- amorphous In-Zn-O with In:Zn = 1:3, Zn atom (bonded to 4 O; to 5 O without the defect; 2.99 Å from the defect) at interstitial H (charge +1; as a hydroxyl; nearest metals Zn at 2.4 Å, In at 2.5 Å, Zn at 2.5 Å, In at 2.6 Å and Zn at 3.0 Å): r²SCAN (remark: such values missed their lab check; a learned potential made the glass) electric quadrupole interaction constant C_Q(⁶⁷Zn) 23.0 MHz, asymmetry parameter of the nuclear quadrupole interaction 0.58
- the reaction SiBr2N(CH3)2* → SiBrN(CH3)2* + Br* on Si-terminated HfSi(210) (axes b < c < a): harmonic transition-state theory on rev-vdW-DF2 (remark: this method missed its lab check on barriers; a bond is so stretched that an adsorbate may be little more than its pieces; no saddle was found on the path) log10(kf/s⁻¹) at 200 °C 12.8, log10(kf/s⁻¹) at 300 °C 12.9, log10(kf/s⁻¹) at 400 °C 13.0
- argutite (germanium oxide), yttrium substitutional on germanium, charge 0, spin 1/2, about Cs symmetry, nucleus: O with 3 Ge at 1.88 to 1.93 Å, 2.58 Å from the atom with the most spin, mean of 2 alike: HSE site-projected net spin of p character (PAW sphere) 0.038 electrons
- zinc-blende InP [F-43m], Be on In's site next to Se on P's site, charge 0, atom: Se with 1 Be at 2.47 Å and 3 In at 2.71 Å, part of the defect: HSE06 ΔSCF on r2SCAN geometries (remark: such values missed their lab check, which had only other elements; one k-point can split like atoms by about 0.3 eV) Se 3d BE shift referenced to the selenium-on-phosphorus defect with charge +1 -0.34 eV
- H-terminated Ge(111), reaction CH3(g) + H* → CH4(g) (abstraction by a radical) at a surface Ge atom, cell cross-section 1.25 nm² parallel to the surface: HSE06-D3(BJ)//r2SCAN+rVV10 (remark: not checked against measurements; its electronic state is in doubt) reaction energy excluding product desorption (separated reactants to adsorbed products) -1.74 eV, E_des (product) 0.13 eV
- wurtzite ZnS doped with 41.7% Mg on the cation sites, stress-free, Zn28Mg20S48 SQS supercell, one configuration: r2SCAN+rVV10 mean Zn charge state from Bader partitioning, positive for electron loss 0.97 e, mean Mg charge state from Bader partitioning, positive for electron loss 1.67 e, mean S charge state from Bader partitioning, positive for electron loss -1.27 e
- wurtzite AlN [P63mc], interstitial N, net spin 1 μB at charge 0 and 0 μB at charge -1: HSE mass-weighted displacement ΔQ between charge states 0 and -1 3.47 amu^½ Å, peak atomic displacement for the 0/-1 charge-state pair 0.53 Å
- a-InGaZnO (In:Ga:Zn = 3:1:1), Ga atom (bonded to 6 O; to 5 O without the defect; 3.98 Å from the defect) at an O vacancy with one H 2.2 Å away (charge -1; as H on metal; the missing O was bonded to 4 In; the metals nearest to the vacant site are In at 1.8 Å, In at 2.0 Å, In at 2.4 Å, In at 2.6 Å and In at 3.7 Å): LAK on r2SCAN geometries (remark: such values missed their lab check; a learned potential made the glass; it may ionize in a larger cell; metals trap two of the electrons, and in HSE06 such forms are almost never as stable as charge +1) ⁷¹Ga NMR quadrupolar coupling parameter C_Q -12.2 MHz
- OH-terminated m-HfO2(001) (7.6 bridging OH nm⁻²), surface Hf atom (bonded to 6 O, and to Cl of the adsorbate; 1.1 Å below the adsorbate-free surface's top heavy atom; one of 2 alike) beside intact adsorbed HfCl4, θ = 0.95 nm⁻²: PBEsol ΔSCF on r2SCAN+rVV10 geometries (remark: its lab check passed, but had no case like this; partly dissociated, with a bond stretched by over 18%; its calibration, in a metal, may not carry over; less sure for a transition metal in a compound) Hf 4f7/2 binding energy (referenced to the vacuum level of the adsorbate-free surface, calibrated to one measured line) 20.95 eV
- gas-phase abstraction Ti(N(CH3)2)3Cp + CH3 → Ti(CH3NCH2)(N(CH3)2)2Cp + CH4: ωB97M-V//ωB97X-D3(BJ) (remark: this method missed its lab check on activation energies) enthalpy of the doublet transition state relative to the separated reactants at 298 K 28.2 kJ/mol
- β-Si3N4 [P63/m], B on Si's site next to Si on N's site, on the N site with 3 Si neighbours at a mean 1.74 Å, net spin 1 μB at charge -1 and 0 μB at charge -2, in a metastable form at charge -1: HSE (remark: one charge is never the lowest (negative U); the same atoms are lower as another defect; such values missed their lab check) free-to-bound emission linewidth at 0 K (electron capture in charge state -1) 0.51 eV, emission linewidth at 0 K for hole capture by the -2 charge state 0.51 eV
- hexagonal lanthanum(III) oxide [P-3m1, #164], native oxygen interstitial, spin magnetic moments of 0 and 1 μB in charge states 0 and -1, respectively, metastable in charge state -1: DD-r2SCAN (remark: one charge is never the lowest (negative U); such values missed their lab check) vertical photoionization energy for electron emission from charge state -1 1.62 eV
- rearranged form of fluorinated β-Ga2O3(010), with terminal F and bridging F, recoil ejection of O from the surface, kick 50° from the outward normal at a random open azimuth to the O atom with 3 O-Ga bonds to the surface, 1.75 Å below the highest atom, 1.37 nm² cell at 0 K, single trajectory after a 12.45 eV recoil: r2SCAN molecular dynamics vertical rise Δz of O at 82.7 fs 3.52 Å
- reaction Ru(C2H5)Cp(CO)2* → Ru(C2H5)Cp(CO)* + CO* on Ru(10-15) precovered with 1.8 (Cp) per nm², 1.69 nm² of surface per periodic cell: optB88-vdW//rev-vdW-DF2 (remark: the same calculation in rev-vdW-DF2 missed its lab check on clean surfaces' barriers) barrier height from the adsorbed reactant to the transition state 0.04 eV, TS energy vs. gas-phase reactant -3.15 eV
- bixbyite In2O3 [Ia-3], vanadium (V, which isn't a vacancy) on In's site, charge +1, spin 1/2, on the In site with 6 O at a mean 2.19 Å, about C2 symmetry, nucleus: O with 1 V at 1.88 Å and 3 In at 2.26 to 2.38 Å, 1.88 Å from the atom with the most spin, mean of 2 alike: r2SCAN on HSE06 geometries (remark: in a test radical the isotropic part was over 25% off the all-electron value) ¹⁷O A_iso 6.19 MHz, ¹⁷O dipolar hyperfine coupling T (A∥ = a_iso + 2T) -2.62 MHz
- clean Mo(110) surface, band of the C-C stretch of CH3 bonded to C (mixed with the C-C stretch of C bonded to three C and Ru; the lower in wavenumber of 2 such; one mode per cell) at the reacting site after the step Ru(dmbd)(CO)3 → Ru(dmbd)(CO)2* + CO* (dmbd = 2,3-dimethylbutadiene), cell covering 1.1 square nanometres: r2SCAN+rVV10 (remark: the product may have lower forms) average length of the stretching bonds 1.499 Å, Cartesian harmonic force constant k coupling the two atoms along their bond 20.4 eV/Å², participation of the named motion in the band 42 %